First-principles data

| Compound | Space group | Case | Functional | Remark | Result |
|---|---|---|---|---|---|
| B2 TaMo | - | - | PBE | - | density of states within about 0.2 eV of the Fermi level 0.632 states/eV per atom; mean Fermi velocity 7.494 10⁵ m/s |
| cobalt monoselenide | P63/mmc | pressurized to 6 GPa | PBEsol | - | density of states within about 0.2 eV of the Fermi level 0.873 states/eV per atom; mean Fermi velocity 3.648 10⁵ m/s |
| ZrTe2 | P-3m1 | -1% biaxial strain in the (0001) plane | LDA | - | density of states within about 0.2 eV of the Fermi level 0.337 states/eV per atom; mean Fermi velocity 5.623 10⁵ m/s; energy relative to the unstrained cell 1.794 meV/atom; mean in-plane stress, positive in tension -0.993 GPa |
| LaPb3 | Pm-3m | same cell size and shape as LaSn3 | rev-vdW-DF2 | doubtful | density of states within about 0.2 eV of the Fermi level 0.610 states/eV per atom; mean Fermi velocity 5.761 10⁵ m/s |
| ThFe2 | Fd-3m | at 12 GPa | r²SCAN+rVV10 | - | density of states within about 0.2 eV of the Fermi level 1.026 states/eV per atom; spin polarisation near the Fermi level -49.99 %; largest spin moment on one atom 2.244 μB |
| IrPtGe2 | Pmn21 | pressurized to 9 GPa | rev-vdW-DF2 | - | density of states within about 0.2 eV of the Fermi level 0.143 states/eV per atom |
| Ti2TaAg3 | P4/mmm | - | PBEsol | - | density of states within about 0.2 eV of the Fermi level 1.034 states/eV per atom |
| Zr5CN4 | R-3m | - | LDA | - | density of states within about 0.2 eV of the Fermi level 0.303 states/eV per atom |
| aluminium | - | +1% (001) biaxial strain | PBEsol+D3(BJ) | - | density of states within about 0.2 eV of the Fermi level 0.377 states/eV per atom; mean Fermi velocity 14.85 10⁵ m/s; mean in-plane stress, positive in tension 2.017 GPa |
| Ta2VC3 | I4/mmm | - | optB88-vdW | - | density of states within about 0.2 eV of the Fermi level 0.420 states/eV per atom |
| CoNi2Si6 | P-3m1 | applied [1-100]–[0001] shear of +6.75% | rVV10 | - | density of states within about 0.2 eV of the Fermi level 0.234 states/eV per atom |
| hcp metallic rhodium | P63/mmc | - | PBEsol | - | density of states within about 0.2 eV of the Fermi level 1.608 states/eV per atom |